| compound | case | theory | remark | wall energy (negative if stripes are preferred) [meV/Å] | wall width (from the steepest gradient between rows) [Å] | peak polar displacement between the walls as a share of the uniform layer's |
|---|---|---|---|---|---|---|
| neutral 180° domain wall in monolayer SiS of the SnS type | wall initially centred on an upper-metal row, two walls per 10-cell supercell | r2SCAN+rVV10 | not checked against measurements; the wall may be at a saddle, and functionals differ widely | 329.54 | 3.9 | 1.07 |
| uncharged 180° DW in SnS-type PbGeSe₂ monolayer (top sublayer Ge/Se, bottom sublayer Pb/Se) | started on a row with a lower metal, two walls per 10 cells | LDA | not checked against measurements; the wall may be at a saddle, and functionals differ widely | 34.78 | 4.7 | 1.02 |
| uncharged 180° domain wall in an NbOI2-type monolayer of NbOFCl (F above, Cl below) | started between two pairs of chains, two walls per 4 cells | PBEsol | not checked against measurements; the wall may be at a saddle, and functionals differ widely | -0.27 | 3.4 | 1.03 |